Calculated properties

According to DFT-PBE, AlB2-type tantalum diboride (space group P6/mmm) has a density of states N(E) averaged over approximately E_F ± 0.2 eV of 0.340 states/eV per atom and a mean Fermi velocity ⟨v_F⟩ of 8.582 10⁵ m/s.
At the PET-MAD-S 1.6 (machine-learned potential) level, CuAu (space group P4/mmm) (on the lattice of CuIn) (remark: without LO-TO splitting) shows a maximum zone-center phonon frequency (no LO-TO splitting) of 116 cm^-1.